First-principles data

1. organosilicate glass (SiCOH) with CH3/Si = 1 (Si<sub>22</sub>C<sub>22</sub>O<sub>33</sub>H<sub>66</sub> model), reaction Si-CH3 + H2O → Si-OH + CH4 of one molecule with one Si-CH3 bond, for one representative 1.84 Å Si–C bond, attacked Si coordinated by 3 O and 1 C, leaving C by 3 H and 1 Si, at 109°, 112° and 112° to the breaking bond: rev-vdW-DF2 on r2SCAN+rVV10 geometries (remark: the same calculation in r2SCAN+rVV10 missed its lab check on reaction energies; the glass is a bond-switching model) ΔE<sub>rxn</sub> (vs. free molecule + empty glass, by-product removed to the gas phase, negative = favourable) -1.10 eV
2. TiN(111) terminated by a full O overlayer where the next N plane would sit, with one H per three O, reaction O-H* + RuCpEt(CO)2 → O-RuEt(CO)2* + CpH (RuCpEt(CO)2 = dicarbonyl(cyclopentadienyl)(ethyl)ruthenium), 0.93 nm² supercell: RPBE//r2SCAN+rVV10 (remark: not checked against measurements) ΔE, separated reactants → separated products 0.69 eV
3. elementary step *RuF₅ + *BH₂ → *RuF₄ + *BH₂F on the Ru(0001) surface: RPBE//rev-vdW-DF2 (remark: this method puts whole depositions too far uphill; a bond is so stretched that an adsorbate may be little more than its pieces) reaction energy with each species adsorbed separately -1.34 eV
4. amorphous Si3N4, reaction Si-N + HCl → Si-Cl + H-N of one molecule with one Si-N bond, lowest found in a search over such bonds: r2SCAN+rVV10 (remark: this method missed its lab check on reaction energies; a learned potential made the glass; the attacked bond doesn't fully break) energy of the product minus that of the free molecule plus the empty glass -0.13 eV
5. surface reaction C<sub>2</sub>H<sub>5</sub>_ads → C<sub>2</sub>H<sub>4</sub>_ads + H_ads on CoSi<sub>2</sub>(110), Co/Si termination: optB88-vdW//rev-vdW-DF2 (remark: not checked against measurements) reaction energy with each species adsorbed separately -0.09 eV
6. m-HfO<sub>2</sub>(-111) surface with mixed hydroxylation, 2.3 bridging and 2.3 terminal OH per nm², reaction O-Hf(NEtMe)3* + O3 → O-Hf(NEtMe)2(NMeCHMe-OOOH)* (oxidant's insertion; following O-H* + Hf(NEtMe)4 → O-Hf(NEtMe)3* + HNEtMe; the grafted Hf is bonded to two O of the surface), 1.31 nm² surface cell: RPBE//r2SCAN+rVV10 (remark: not checked against measurements) reaction energy ΔE, separated reactants → product -1.47 eV, E(product, best site found) − E(separated reactants) -1.61 eV
7. cleavage of hydrogen from surface-bound AlH<sub>2</sub>I, with AlHI and H both staying adsorbed, on Al<sub>3</sub>Ti(110) terminated by aluminum: rev-vdW-DF2 (remark: this method puts whole depositions too far uphill) reaction energy with each species adsorbed separately 0.06 eV
8. Cl-transfer step from adsorbed AlH<sub>2</sub>Cl to the W(110) surface, AlH<sub>2</sub>Cl* → AlH<sub>2</sub>* + Cl*: r2SCAN+rVV10//rev-vdW-DF2 (remark: this method puts whole depositions too far uphill) reaction energy with each species adsorbed separately 0.04 eV